First-principles data

With r²SCAN+rVV10//rev-vdW-DF2, we obtain for H loss from adsorbed SiHCl₃ to give SiCl₃* and H* on the Ni/Si termination of NiSi(111) in the presence of preadsorbed Si (2.6 atoms nm⁻²) (lateral cell area: 1.16 nm²) (remark: the same calculation in rev-vdW-DF2 missed its lab check on clean surfaces' barriers) a forward activation barrier from the adsorbed reactant of 0.47 eV, an apparent activation barrier, referenced to the gas-phase reactant of 0.06 eV and a transition-state destabilisation relative to the clean surface, both energies referenced to the gas (positive = less stable) of 0.20 eV.

Calculations on the H-transfer step from adsorbed HCOOH to the Ru(101̄1) surface, HCOOH* → HCOO* + H* with optB88-vdW//rev-vdW-DF2 (remark: the same calculation in rev-vdW-DF2 missed its lab check) yield a forward activation barrier from the adsorbed reactant of 0.40 eV and an apparent activation barrier, referenced to the gas-phase reactant of -0.66 eV.